{"formula": "L12 TiPt3", "sg": "Pm-3m", "xc": "LDA", "remark": "doubtful: the k-mesh, or the interpolation on it, may be too coarse", "density of electronic states g(E) within roughly 0.2 eV on either side of the Fermi level [states/eV per atom]": 0.364}
{"formula": "Ag1 Co1", "sg": "Cmmm", "case": "on the lattice of CoCu", "xc": "GGA-PBEsol", "density of electronic states g(E) within roughly 0.2 eV on either side of the Fermi level [states/eV per atom]": 0.892, "near-EF spin polarization [%]": -71.31, "highest spin moment of any atom [Bohr magnetons]": 1.471}
{"formula": "WPCl", "sg": "P-6m2", "xc": "LDA", "density of electronic states g(E) within roughly 0.2 eV on either side of the Fermi level [states/eV per atom]": 0.681}
{"formula": "TiP-type ZrAs", "sg": "P63/mmc", "case": "started as P63/mmc", "xc": "GGA-PBE", "density of electronic states g(E) within roughly 0.2 eV on either side of the Fermi level [states/eV per atom]": 0.326}